Compound	Space group	System	Functional	Work function Φ [eV]	experimental value
BaNiGa₂(111) slab	Cmcm, #63	no spin	DFT (r2SCAN)	2.85	-
RhPtGe	Pnma	(010) surface	DFT (r2SCAN)	4.94	-
B19 MgCd(100) slab	-	-	DFT (PBE)	3.88	-
ThNi(111) slab	Pnma, #62	no spin	DFT (PBE)	3.59	-
CeTa₃(221) slab	Pm-3m, #221	-	DFT (PBE)	3.38	-
TbRh₂Si₂(001) slab	I4/mmm, #139	another cut	DFT (r2SCAN)	2.80	-
La₂Bi(112) slab	I4/mmm, #139	-	DFT (PBE)	2.97	-
Pt	Fm-3m	(111) surface	DFT (r2SCAN)	5.75	work function = 5.85 eV (single crystal, (111) face, UPS)
BaAg2Ge2	I4/mmm	(103) surface	DFT (r2SCAN)	3.46	-
BaAuSb(10-12) slab	P6₃/mmc, #194	-	r2SCAN+rVV10	3.42	-
MoGeB(010) slab	Cmcm, #63	-	r2SCAN+rVV10	4.95	-
Ni₂Be(103) slab	I4/mmm, #139	no spin	DFT (PBE)	5.14	-
NbRuSb half-Heusler(110) slab	-	-	r2SCAN+rVV10	4.25	-
Co2S	Fm-3m	(111) surface, no spin	DFT (PBE)	4.16	-
HfGa₂(001) slab	I4₁/amd, #141	-	DFT (r2SCAN)	3.95	-
PtBe(100) slab	Pm-3m, #221	-	DFT (r2SCAN)	4.53	-
La₂AgIn(110) slab	Fm-3m, #225	-	DFT (PBE)	3.24	-
Sr₂Pd₆Sb(201) slab	C2/m, #12	-	DFT (r2SCAN)	3.86	-
ThNi₂H₂(20-21) slab	P6/mmm, #191	no spin	r2SCAN+rVV10	3.92	-
Zr₁₁Te₈(001) slab	C2/m, #12	-	r2SCAN+rVV10	3.83	-
Rb₂Pt₃CdTl₄(0001) slab	P6/mmm, #191	-	DFT (r2SCAN)	1.39	-
IrB₂(101) slab	I4/mmm, #139	-	r2SCAN+rVV10	5.10	-
ScThN2	R-3m	(10-14) surface	DFT (r2SCAN)	1.91	-
RaNi₁₂B₆(01-12) slab	R-3m, #166	no spin	DFT (r2SCAN)	4.16	-